DFT results

[r2SCAN on HSE06 geometries] zincite (zinc oxide), vanadium substitutional on zinc, charge +1, spin 1, about C3v symmetry, nucleus: O with 4 Zn at 1.97 to 2.01 Å, 3.15 Å from the atom with the most spin: quadrupole coupling eQVzz/h of ¹⁷O = 0.16 MHz, net spin on the atom (in its Voronoi cell) = 0.000 electrons